At the r2SCAN on r2SCAN+rVV10 geometries level, an I atom (bonded to 3 W of the surface; one of 4 alike) of reacted SiI4 (split into Si (on W) and 4 × I (on W)) on bare (110)-oriented tungsten surface (coverage 0.88 per nm²) (remark: other products may be lower) shows a Bader charge of I (ground state) of -0.39 e, a Bader charge of I (with the core hole, counting its charge) of -0.06 e, an adsorbate's gain of Bader electrons with the core hole (which overstates the charge transfer) of 0.77 and a range of the initial-state I 3d5/2 shifts over the like atoms (highest less lowest) of 0.31 eV.
According to DFT-r2SCAN, I migration by the interstitial mechanism in Pd (Fm-3m) (at the highest saddle for diffusion in three dimensions, I next to 8 Pd, host Pd displaced off the lattice sites) (remark: run without spin, though r2SCAN would give the crystal moments) has a Bader charge of I of 0.54 e and a Bader volume of I of 16.6 Å³.
At the r2SCAN on r2SCAN+rVV10 geometries level, an I atom (bonded to Ga of the surface) of reacted SiH2I2 (split into H2ISi (on Ga and N) and I (on Ga)) on bare GaN(10-10) (coverage 1.01 per nm²) (remark: other products may be lower) shows a Bader charge of I (ground state) of -0.45 e, a Bader charge of I (with the core hole, counting its charge) of 0.16 e and an adsorbate's gain of Bader electrons with the core hole (which overstates the charge transfer) of 0.32.
According to r2SCAN on r2SCAN+rVV10 geometries, an I atom (no bond to the surface; accepting 2 H bonds from N) of reacted SiH2I2 (split into H2ISi (on N) and I (with no bond to the surface)) on Si(100)-(2×1) slab with one NH2 at the same end of every dimer in a row and one H at the opposite end (coverage 0.85 per nm²) (remark: other products may be lower) has a Bader charge of I (ground state) of -0.67 e, a Bader charge of I (with the core hole, counting its charge) of 0.04 e and an adsorbate's gain of Bader electrons with the core hole (which overstates the charge transfer) of 0.23.
At the r2SCAN on r2SCAN+rVV10 geometries level, an I atom (in H2ISi; bonded to Si) of reacted SiH2I2 (split into H2ISi (on As) and I (on In)) on clean In0.5Ga0.5As(110) surface (coverage 0.69 per nm²) (remark: the alloy is an ordered stand-in; other products may be lower) shows a Bader charge of I (ground state) of -0.52 e, a Bader charge of I (with the core hole, counting its charge) of 0.08 e and an adsorbate's gain of Bader electrons with the core hole (which overstates the charge transfer) of 0.42.
According to DFT-r2SCAN, I trapped at a vacancy of C in TiC (Fm-3m) (I next to 6 Ti and 12 C) has a Bader charge of I of -0.51 e and a Bader volume of I of 19.7 Å³.